According to GGA-PBEsol, Al2CuRu (space group P4/mmm, no. 123) has a density of states N(E) averaged over approximately EF ± 0.2 eV of 0.301 states/eV per atom and an avg. Fermi velocity vF of 6.573 10⁵ m/s.

According to r²SCAN, Mn4WVTi2 (space group R-3m, no. 166) (remark: doubtful) has a density of states N(E) averaged over approximately EF ± 0.2 eV of 0.406 states/eV per atom, a spin polarization around the Fermi energy of -56.65 % and a largest local spin magnetic moment μ_spin of 0.765 μB.

At the r²SCAN level, CsCl-type AlNi shows a density of states N(E) averaged over approximately EF ± 0.2 eV of 0.414 states/eV per atom and an avg. Fermi velocity vF of 7.053 10⁵ m/s.

At the DFT-LDA level, TiVGe2Si2 (space group F222) shows a density of states N(E) averaged over approximately EF ± 0.2 eV of 0.337 states/eV per atom.

At the r²SCAN level, CuAg2Co (space group Pmm2, no. 25) (at p = 9 GPa) shows a density of states N(E) averaged over approximately EF ± 0.2 eV of 0.372 states/eV per atom, an avg. Fermi velocity vF of 5.888 10⁵ m/s, a spin polarization around the Fermi energy of -32.38 % and a largest local spin magnetic moment μ_spin of 1.970 μB.

According to GGA-PBEsol, MoP2 (space group Cmc21, no. 36) has a density of states N(E) averaged over approximately EF ± 0.2 eV of 0.166 states/eV per atom.

At the GGA-PBE level, Au2Hf (space group I4/mmm, no. 139) (at p = 4 GPa) shows a density of states N(E) averaged over approximately EF ± 0.2 eV of 0.466 states/eV per atom and an avg. Fermi velocity vF of 3.020 10⁵ m/s.

At the GGA-PBE level, WGeSi (space group I4mm) (+1.5% biaxial strain in the (001) plane, other dimensions held) shows a density of states N(E) averaged over approximately EF ± 0.2 eV of 0.175 states/eV per atom, an avg. Fermi velocity vF of 4.549 10⁵ m/s, a total energy per atom referenced to zero strain of 9.340 meV atom⁻¹ and a mean in-plane stress (negative in compression) of 6.636 GPa.

According to DFT-LDA, half-Heusler LiInSn (space group F-43m) (remark: doubtful) has a density of states N(E) averaged over approximately EF ± 0.2 eV of 0.070 states/eV per atom.

According to DFT-LDA, WNbSe2Te2 (space group P3m1, no. 156) has a density of states N(E) averaged over approximately EF ± 0.2 eV of 0.562 states/eV per atom.

At the PBE+D3(BJ) level, RuSe2 (space group P-3m1) shows a density of states N(E) averaged over approximately EF ± 0.2 eV of 1.225 states/eV per atom, an avg. Fermi velocity vF of 2.911 10⁵ m/s, a GH of 17.93 GPa, an isotropic Young's modulus in the Voigt–Reuss–Hill (VRH) scheme of 49.51 GPa, an energy difference ΔE vs. the pyrite-type (Pa-3) polymorph of 321.9 meV atom⁻¹ and a Poisson's ratio (Voigt–Reuss–Hill average) of 0.381.

At the GGA-PBE level, B20 MnSi (space group P213, no. 198) ((001) biaxial strain, ε = -0.8%) shows a density of states N(E) averaged over approximately EF ± 0.2 eV of 0.614 states/eV per atom, a spin polarization around the Fermi energy of -47.27 % and a largest local spin magnetic moment μ_spin of 1.007 μB. When unstrained MnSi (B20, P213) is measured, the ordered moment is 0.4 μB (for Mn, approximate, helical ordered state).